Simulation summary

Within r2SCAN+rVV10, wurtzite InP [P6_3mc, #186] is found to have a net magnetic moment of 0.00 μB per atom.